AlMe2Cl adsorbed on hydroxylated α-Al2O3(0001), with 5.1 terminal OH and 5.1 bridging OH per nm² (molecular adsorbate, areal density 0.73 nm⁻²) was studied in r2SCAN+rVV10 (remark: not checked against measurements), where its E_ads (vs. ½ [AlMe2Cl]2) equals -1.17 eV. Within r2SCAN+rVV10 in VASP, AlMe2Cl adsorbed on bare θ-TaN(0001), ending in Ta (molecular adsorbate, areal density 1.12 nm⁻²) (remark: this method missed its lab check; the surface is metastable, as it has a lower form; at best metastable, as a reacted form is lower in r2SCAN+rVV10) is found to have an E_ads (vs. ½ [AlMe2Cl]2) of -1.95 eV. Within rev-vdW-DF2 on r2SCAN+rVV10 geometries, one H2 molecule on free-standing monolayer 1H-WSe2 with two Se vacancies, one in each face and as close as they can be (remark: r2SCAN+rVV10 missed its lab check on the few such cases measured; the molecule can also react with the sheet) is found to have a physisorption binding energy E_b (negative for a bound state) of -0.088 eV. AlMe3 adsorbed on bare tetragonal SrTiO3(001), TiO2-ended (molecular adsorbate, areal density 0.83 nm⁻²) was studied in RPBE-D3//r2SCAN+rVV10 (remark: not checked against measurements; the real surface's reconstruction is left out; at best metastable, as a reacted form is lower in r2SCAN+rVV10), where its adsorption energy with respect to half a free trimethylaluminum dimer equals -1.64 eV. Within HSE06-D3(BJ) on r2SCAN+rVV10 geometries, one H2S molecule on free-standing monolayer h-BN with a four-atom hole (one N and its three neighbours) whose 6 rim atoms are replaced by O (remark: r2SCAN+rVV10 missed its lab check on the few such cases measured) is found to have a physisorption binding energy E_b (negative for a bound state) of -0.310 eV. F adsorbed on W(110) (fluorine coverage of 1.8 nm⁻², most stable position) was studied in RPBE on rescaled rev-vdW-DF2 geometries (remark: the same calculation in rev-vdW-DF2 missed its lab check on pure metals), where its adsorption energy (F taken from gaseous HF minus ½ H2, negative if exothermic) equals -0.90 eV. AlCl3 adsorbed on Cu(100), with half a layer of Cl in fourfold hollows (c(2×2)) (molecular adsorbate, areal density 0.99 nm⁻²) was studied in rev-vdW-DF2 (remark: not checked against measurements), where its adsorption energy E_ads, with ½ E(Al2Cl6) as the adsorbate reference equals 0.02 eV. AlMe2Cl adsorbed on Ge(100)-(2×1), with one OH and one H on each dimer, and every OH on the same side of the row (molecular adsorbate, areal density 0.78 nm⁻²) was studied in HSE06-D3//r2SCAN+rVV10 (remark: not checked against measurements), where its E_ads (vs. ½ [AlMe2Cl]2) equals -1.23 eV. Within r2SCAN+rVV10, one He atom on free-standing pristine monolayer 1T-PtSe2 (remark: r2SCAN+rVV10 missed its lab check on the few such cases measured) is found to have a physisorption binding energy E_b (negative for a bound state) of -0.008 eV. Within rev-vdW-DF2, AlCl3(ads) on clean Rh(111) (molecular adsorbate, areal density 1.01 nm⁻²) (remark: the same calculation in r2SCAN+rVV10 missed its lab check; at best metastable, as a reacted form is lower in r2SCAN+rVV10) is found to have an adsorption energy E_ads, with ½ E(Al2Cl6) as the adsorbate reference of -1.52 eV. Within r2SCAN+rVV10 in VASP, AlCl3(ads) on clean Re(0001) (molecular adsorbate, areal density 0.95 nm⁻²) (remark: this method missed its lab check) is found to have an adsorption energy E_ads, with ½ E(Al2Cl6) as the adsorbate reference of -1.90 eV. Within r2SCAN+rVV10, AlMe2Cl adsorbed on AlN(0001), with OH on three in four of the top Al atoms and H2O on the rest (molecular adsorbate, areal density 1.00 nm⁻²) (remark: not checked against measurements; the slab has an unscreened polarization field; the surface is metastable, as it has a lower form) is found to have an E_ads (vs. ½ [AlMe2Cl]2) of -1.07 eV.